Computed values

r²SCAN-D4//ωB97X-D3(BJ) predicts that gaseous AlH2(NHtBu) (name: (tert-butylamido)dihydridoaluminium) (remark: not checked against measurements; the ion is at best metastable) has an EA_adiab of 0.09 eV and a vertical detachment energy of the anion of 0.74 eV. CCSD(T)//ωB97X-D3(BJ) gives gaseous IrMeCl3 (name: trichloro(methyl)iridium) (remark: not checked against measurements; a ground state's spin is unsure) an EA_adiab of 3.44 eV and a vertical detachment energy of the anion of 3.63 eV. B2GP-PLYP-D3(BJ)//ωB97X-D3(BJ) predicts that gaseous SnMe3(NC4H8) (name: trimethyl(pyrrolidino)tin) (remark: not checked against measurements; the ion is at best metastable) has an EA_adiab of -0.47 eV and a vertical detachment energy of the anion of 0.92 eV. ωB97M-V//ωB97X-D3(BJ) predicts that gaseous MgMe(NH2) (name: amido(methyl)magnesium) (remark: not checked against measurements; the ion is at best metastable) has an EA_adiab of -0.01 eV and a vertical detachment energy of the anion of 0.44 eV.